{"formula": "CsBe2VF8", "sg": "R-3", "xc": "r2SCAN+U", "magnitude of C_Q(Be) [MHz]": 0.494, "max. NQR freq. (Be) [MHz]": 0.247, "main component V_zz of the EFG tensor at V [×10²¹ V/m²]": 8.26, "EFG asymmetry parameter η at the V site": 0.00, "magnitude of C_Q(V) [MHz]": 10.4, "max. NQR freq. (V) [MHz]": 2.23}